Calculated properties

Calculations on the recoil ejection of I from the surface of (111) face of silicon with I at a coverage of 0.9 nm⁻² substituting for H in an original termination of one H per outermost atom (outermost I atom with 1 I-Si bond to the surface, recoil along the outward surface normal, 1.15 nm² cell, 0 K) with DFT (r2SCAN) yield an iodine–silicon bond length to the surface before the kick of 2.49 Å and a pre-kick Bader charge of the kicked I of -0.53 e.